Calculated properties

Formula; System; Theory; Remark; Result
amorphous InGaZnO4 of low density (4.75 g/cm³); "O atom (neighbours Ga at 1.87 Å (which has 4 O), In at 2.09 Å (5 O), In at 2.21 Å (5 O), In at 2.54 Å (4 O); 2.4 Å from the defect) at an O vacancy (charge 0; the missing O was bonded to 2 In and 1 Ga; nearest metals Ga at 1.9 Å, In at 1.9 Å, In at 2.4 Å, Zn at 3.3 Å and Zn at 3.4 Å), 1 eV broadening, energy scale calibrated to ZnO's measured peak"; r²SCAN with half a core hole; "not checked against measurements; a learned potential made the glass; the structure isn't a minimum in HSE06"; "O K-edge XAS peak cross-section (1st of 3 peaks) 1.16 Mb; peak absorption cross section at the oxygen K edge (2nd peak out of 3) 0.89 Mb; O K-edge XAS peak height (absolute cross section, 3rd of 3 peaks) 0.68 Mb"
methylated a-SiO₂ representing SiOCH, with surface densities of 2.8 nm⁻² for Si-CH₃ and 1.4 nm⁻² for OH; "SiH2I2 adsorbed on a full inhibitor layer of (dimethylamino)trimethylsilane (bound by SiMe3(NMe2) + H* → SiC3H9* + C2H7N; 0.7 per nm²), 1.45 nm² cell, gas at 10 Pa"; transition-state theory on ωB97M-V//r²SCAN+rVV10; "not checked against measurements; one patch of a glass that a learned potential made; the slab may have a lower form; with estimated vibrations"; log10 of the equilibrium fractional coverage by the intact molecule at 400 °C, ignoring reactions -9.1